Simulation summary

ditantalum carbide in R-3m / r2SCAN / mass density 14.87 g/cm^3 / energy relative to competing phases 170 meV/atom / crystal binding energy relative to isolated atoms 8.37 eV/atom / density of states at the Fermi level 0.60 per eV per atom [experiment: Ta2C (hexagonal): density 15 g/cm³, cohesive energy 8.58 eV per atom (atomization energy from thermochemical data at 298 K)]
nickel sulphate in Cmcm / r2SCAN+U / mass density 4.00 g/cm^3 / energy relative to competing phases -102 meV/atom [experiment: density 4.01 g/cm³ (orthorhombic (I), X-ray density, X-ray diffraction)]
AlRhF6 in P2_1/c / r2SCAN / mass density 4.57 g/cm^3 / energy relative to competing phases 22 meV/atom / crystal binding energy relative to isolated atoms 4.61 eV/atom
MgCdPtO4 in P4_122 / r2SCAN / mass density 7.74 g/cm^3 / energy relative to competing phases -13 meV/atom / crystal binding energy relative to isolated atoms 4.36 eV/atom
Be2InNb6O11 in P-3m1 / r2SCAN / mass density 5.14 g/cm^3 / energy relative to competing phases 164 meV/atom / crystal binding energy relative to isolated atoms 6.36 eV/atom / density of states at the Fermi level 0.25 per eV per atom
Ti2Si in Pnma / r2SCAN / mass density 4.33 g/cm^3 / energy relative to competing phases 55 meV/atom / crystal binding energy relative to isolated atoms 5.34 eV/atom / density of states at the Fermi level 0.57 per eV per atom
NaSr7Ge8O24 in Pm-3m / r2SCAN / mass density 6.08 g/cm^3 / energy relative to competing phases 111 meV/atom / crystal binding energy relative to isolated atoms 5.13 eV/atom / density of states at the Fermi level 0.28 per eV per atom
PbGaF7 in Imma / r2SCAN+rVV10 / mass density 5.02 g/cm^3 / energy relative to competing phases 56 meV/atom / crystal binding energy relative to isolated atoms 3.79 eV/atom
Ba2LaN2 in R-3m / r2SCAN+rVV10 / mass density 5.39 g/cm^3 / energy relative to competing phases 19 meV/atom / crystal binding energy relative to isolated atoms 4.66 eV/atom / density of states at the Fermi level 0.43 per eV per atom
Rb2SnTe3 in C2/m / r2SCAN+rVV10 / mass density 4.28 g/cm^3 / energy relative to competing phases 33 meV/atom / crystal binding energy relative to isolated atoms 2.92 eV/atom
KHf4Nb2N9 in C2/m / revTPSS / mass density 7.05 g/cm^3
BaCaSb in I4/mmm / r2SCAN+rVV10 / mass density 4.44 g/cm^3 / crystal binding energy relative to isolated atoms 3.56 eV/atom / density of states at the Fermi level 0.206 per eV per atom
ReO2(AsO4) in P-1 / r2SCAN+rVV10 / mass density 5.88 g/cm^3 / energy relative to competing phases 17 meV/atom / crystal binding energy relative to isolated atoms 4.98 eV/atom
NiIn3 in P4/nmm / r2SCAN / mass density 7.75 g/cm^3 / energy relative to competing phases 22 meV/atom / crystal binding energy relative to isolated atoms 3.09 eV/atom / density of states at the Fermi level 0.46 per eV per atom
zinc metaborate in I-42d / r2SCAN / mass density 3.93 g/cm^3 / crystal binding energy relative to isolated atoms 5.91 eV/atom [experiment: ZnB2O4 (phase not stated): density 4.2 g/cm³ (single crystal)]
scandium sesquisulfide in R-3c / r2SCAN / mass density 2.92 g/cm^3 / crystal binding energy relative to isolated atoms 5.54 eV/atom [experiment: Sc2S3 (Fddd): cohesive energy 5.71 eV per atom (heats of formation); Sc2S3 (orthorhombic, Fddd): density 2.91 g/cm³ (298 K)]